DFT results

| Crystal | Symmetry | Case | Method | Result |
|---|---|---|---|---|
| BaSrZrSnO6 | Pmmm, #47 | - | PBEsol | volume 14.0 Å³/atom |
| tetragonal BiOCl | P4/nmm, #129 | atomically thin sheet, 2L | PBEsol+D3(BJ) | ionization potential 7.47 eV |
| SiO2 | - | thin (0001)-oriented layer, slab thickness of about 7 Å | r2SCAN | electron affinity 4.68 eV |
| intermetallic Pt2CuAl6 | P-3m1, #164 | neutral Al monovacancy (VAl) (next to 6 Al and 4 Pt), 36-site supercell | r2SCAN | mean outward shift of the defect site's first shell of neighbours -0.004 Å; largest shift of a host atom 0.058 Å |
| titanium silicide Ti5Si3 | P63/mcm, #193 | - | PBEsol | density of states within about 0.4 eV of the Fermi level 0.690 states/eV per atom |
| NaCaHSiO4 | P21, #4 | - | PBEsol | formation energy -2.53 eV/atom |
| Zr4CN | Cmmm | (100) surface, 7.6 Å film | optB86b-vdW | density of states within about 0.2 eV of the Fermi level 0.767 states/eV per atom |
| Ca3AsPO8 | R3m, #160 | - | PBE+D3(BJ) | electron effective mass 0.52 m_e |
| TaW3GeSi7 | Cm, #8 | neutral W monovacancy (VW) (site 1 of 3), 36-site supercell | r2SCAN+SOC | density of states within about 0.4 eV of the Fermi level 0.228 states/eV per atom |
| hafnium tin oxide HfSnO4 | Cmmm, #65 | (010)-oriented surface, 10.4 Å thick film | PBE | surface energy 1.18 J/m2 |
| hexagonal La2O2S | - | (11-20)-oriented surface, 6.1 Å thick film | PBE | surface energy 0.89 J/m2 |
| AgAlSSe | Cc, #9 | (010)-oriented surface, 4.1 Å thick film | PBEsol | electron affinity 3.60 eV |